Computed values

Q: What does r2SCAN ΔSCF on r2SCAN+rVV10 geometries give for a B atom (in B2H6; bonded to 3 H, and to O of the surface) of reacted B2H6 (rearranged) on hexagonal La2O3(0001) hydroxylated to 10.0 OH groups/nm² (coverage 0.83 × 10¹⁴ cm⁻²) (remark: not checked against measurements; one of several forms of this termination; the surface is metastable, as it has a lower form; other products may be lower)?
A: The initial-state B 1s binding energy shift with respect to B bound to 4 H and another B in gaseous B2H6 is -1.21 eV.